Computed values

GaSc₃O₆ [R3, No. 146] by DFT-LDA => density 4.620 g/cm³, mean distance to the nearest neighbour 1.993 Å, lattice constant a 5.200 Å, lattice constant c 13.84 Å, mean distance from the Sc site to its 6 nearest neighbours 2.101 Å
Rb₃PBr₆ [Fm3̄m, No. 225] by DFT (PBE) => density 3.213 g/cm³, mean distance to the nearest neighbour 2.962 Å, lattice constant a 11.66 Å, mean distance from the Rb site to its first shell of neighbours 3.957 Å